With DFT-PBE, we obtain for Ni3RuN(010) [C2/m, monoclinic] (11.8 Å thick film) a surface energy γ of 2.24 J/m².

Calculations on GaCuTe2(11-20) [R-3m, rhombohedral] (6.0 Å thick film) with DFT-PBEsol yield a work function φ of 4.65 eV.

With DFT (LDA), we obtain for CdY4As4S(11-20) [R3m, rhombohedral] (9.0 Å thick film) an ionization potential (IP) of 4.69 eV.

With DFT-PBEsol, we obtain for Se substituting for C in TiTaCN [R3m] (1 in 7) a mean density of states in a window of roughly ±0.4 eV centred on EF of 0.390 states/eV per atom.

Calculations on InGaAlSb3 [Imm2] with revPBE+D3(BJ) yield a calculated E_gap of 0.29 eV.

With revPBE, we obtain for Cu5Ca [P6/mmm, hexagonal] a mean density of states in a window of roughly ±0.4 eV centred on EF of 0.396 states/eV per atom.

With PET-OMAD-S (machine-learned potential), we obtain for cubic K2SiF6(110) (11.4 Å thick film) a surface energy γ of 0.17 J/m².

Calculations on SnGeBi4Te8 [C2/m, monoclinic] with GLLB-SC yield a conduction-band effective mass of 0.14 m₀.